Simulation summary

Calculations on Zn4In4PO9 (space group R3m) (middle pair) with HSE06 (remark: doubtful: it includes the strain energy of another functional's geometry) yield a pair association energy (negative favors association) of 2.180 eV.
Calculations on In9Ga3SbSe11 (space group Cm) (close pair) with vdW-DF2 (remark: doubtful: it includes the strain energy of another functional's geometry) yield a pair association energy (negative favors association) of -0.041 eV.
With PBEsol, we obtain for La3Zn8GaIn3 (space group P1) (close pair) (remark: doubtful: the reference from which the result counts may be unsound) a pair association energy (negative favors association) of 0.061 eV.
With vdW-DF2, we obtain for ordered Cu2ZnSiTe0.5Se3.5 (space group Cc) (middle pair) (remark: doubtful: it includes the strain energy of another functional's geometry) a pair association energy (negative favors association) of -0.052 eV.
Calculations on Yb8AlPt7Bi8 (space group P-4m2) (far pair) with MACE-MPA-0 (machine-learned potential) yield a pair association energy (negative favors association) of 0.042 eV.
With HSE06, we obtain for Sc14Hf14Ir19Pd2 (space group P-1) (middle pair) (remark: doubtful: it includes the strain energy of another functional's geometry) a pair association energy (negative favors association) of 0.064 eV.
With HSE06, we obtain for Mn4LiCo7Si4 (space group Amm2) (middle pair) (remark: doubtful: it includes the strain energy of another functional's geometry) a pair association energy (negative favors association) of 0.266 eV.
Calculations on In2CdGa5Se6S2 (space group R3m) (close pair) with rVV10 (remark: doubtful: the reference from which the result counts may be unsound) yield a pair association energy (negative favors association) of -0.314 eV.
Calculations on Co8Al7W (space group Cmmm) (middle pair) with EAM (force field) yield a pair association energy (negative favors association) of 0.151 eV.
With PBEsol, we obtain for AgPd11Cu4B2 (space group P4/mmm) (middle pair) (remark: doubtful) a pair association energy (negative favors association) of 0.158 eV.
Calculations on YHf5In8 (space group Cmmm) (close pair) with MS-PBEl (remark: doubtful: it includes the strain energy of another functional's geometry) yield a pair association energy (negative favors association) of -0.171 eV.
With optB88-vdW, we obtain for Ti2Ir13Rh (space group P42/mcm) (middle pair) (remark: doubtful: it includes the strain energy of another functional's geometry) a pair association energy (negative favors association) of 0.024 eV.